Calculated properties

Sn incorporated on the Hf sublattice adjacent to Sn incorporated on the Hf sublattice in monoclinic HfO2 in P21/c (charge +1, spin 1/2, about C1 symmetry, nucleus: Hf with 7 O at 2.04 to 2.24 Å, 2.24 Å from the atom with the most spin) was studied in r2SCAN on HSE06 geometries (remark: the isotropic part lacks core polarization), where its A_iso(¹⁷⁷Hf) equals -13.5 MHz and its ¹⁷⁷Hf anisotropic hyperfine parameter b (A∥ = a + 2b) equals -0.59 MHz.

Within r2SCAN on HSE06 geometries, C incorporated on the O sublattice adjacent to F incorporated on the O sublattice in ordered Hf0.5Zr0.5O2 in Pc (polar orthorhombic phase, Hf and Zr in alternate (001) planes, charge 0, spin 1/2, on the O site with 1 Hf and 2 Zr at a mean 2.11 Å and the O site with 2 Hf and 2 Zr at a mean 2.19 Å, about C1 symmetry, nucleus: Hf with 6 O at 2.07 to 2.31 Å and 1 C at 2.26 Å, 2.26 Å from the atom with the most spin) (remark: this charge is never the stable one; the isotropic part lacks core polarization) is found to have an A_iso(¹⁷⁷Hf) of 78.0 MHz and a ¹⁷⁷Hf anisotropic hyperfine parameter b (A∥ = a + 2b) of 12.7 MHz.

N incorporated on the O sublattice adjacent to P incorporated on the Si sublattice in hafnon (HfSiO4) (charge +1, spin 1/2, about Cs symmetry, nucleus: Hf with 7 O at 2.07 to 2.29 Å and 1 N at 2.24 Å, 2.24 Å from the atom with the most spin) was studied in DD-PBE0 on HSE06 geometries (remark: the isotropic part lacks core polarization), where its A_iso(¹⁷⁷Hf) equals -18.8 MHz and its ¹⁷⁷Hf anisotropic hyperfine parameter b (A∥ = a + 2b) equals -1.16 MHz.

Within PBEsol on HSE06 geometries, Hf incorporated on the Al sublattice adjacent to Si incorporated on the Al sublattice in w-AlN (charge -1, spin 1/2, about Cs symmetry, nucleus: Hf with 5 N at 2.00 to 2.93 Å and 1 Si at 2.58 Å, part of the defect and with the most spin) (remark: hardly checked against measurements for such a metal; the orbital term is left out, and may be large; the isotropic part lacks core polarization) is found to have an A_iso(¹⁷⁷Hf) of -7.23 MHz and a ¹⁷⁷Hf anisotropic hyperfine parameter b (A∥ = a + 2b) of -8.57 MHz.